Computed values

1. monoclinic Nd₂Te₄O₁₁(001) surface [C2/c]: r2SCAN surface energy 0.3 J/m2
2. rhombohedral Be₂SiO₄(01-12) surface [R-3]: r2SCAN surface energy 1.4 J/m2
3. monoclinic ZrSi₂O₆(31-1) surface [C2/c]: r2SCAN surface energy 1.3 J/m2
4. rhombohedral Al₃CuHf₂(01-12) surface [R-3m]: r²SCAN+rVV10 surface energy 2.3 J/m2
5. rhombohedral ZnRh₃Sr₂(10-11) surface [R-3m]: r2SCAN surface energy 1.0 J/m2
6. TlSeS [C2], (31-1) surface: r²SCAN+rVV10 (remark: perhaps lowered by a distortion) surface energy 0.3 J/m2
7. cubic Rh₆Tb₂Si(331) surface [Fm-3m]: r2SCAN surface energy 2.1 J/m2
8. chalcopyrite GaAgS₂(101) surface [I-42d]: r2SCAN surface energy 0.5 J/m2
9. KAgSn3 [I4mm], (001) surface: r2SCAN surface energy 0.5 J/m2
10. orthorhombic MoWC₂(103) surface [Pmm2]: r2SCAN surface energy 3.7 J/m2
11. fcc In(111) surface: r²SCAN+rVV10 surface energy 0.5 J/m2; vs experimental value: In (I4/mmm): mean surface energy = 0.63 J/m² (generally measured just below melting point)
12. tetragonal BiIn₂P(110) surface [I-42d]: r²SCAN+rVV10 surface energy 0.6 J/m2
13. hexagonal SnIrTm(20-21) surface [P-62m]: r2SCAN surface energy 1.4 J/m2
14. tetragonal W₇Hf(102) surface [P4/mmm]: r2SCAN surface energy 3.5 J/m2
15. MnAl2Si [P42/mnm], (111) surface, no spin: r2SCAN surface energy 1.7 J/m2
16. monoclinic SiSeS(100) surface [P2₁/c]: r²SCAN+rVV10 surface energy 0.1 J/m2
17. monoclinic TaOsSr₂O₆(11-1) surface [C2/m]: r2SCAN surface energy 1.3 J/m2
18. trigonal Al₂TaHf₃C₂(01-11) surface [P3m1]: r2SCAN surface energy 2.2 J/m2
19. hexagonal In₃Co₂Hf₃(11-21) surface [P-62m]: r2SCAN surface energy 1.7 J/m2
20. hexagonal Zn₃Ag₂Ca(30-31) surface [P6/mmm]: r2SCAN surface energy 1.0 J/m2
21. trigonal Nb₂Ta₆Ti(0001) surface [P-3m1]: r2SCAN surface energy 2.7 J/m2
22. cubic NiTi₂(110) surface [Fd-3m]: r2SCAN surface energy 2.2 J/m2
23. orthorhombic Ti₃Mg₄O₁₀(010) surface [Pbca]: r2SCAN surface energy 1.2 J/m2
24. monoclinic WSrN₃(011) surface [P2₁/c]: r²SCAN+rVV10 (remark: perhaps lowered by a distortion) surface energy 1.2 J/m2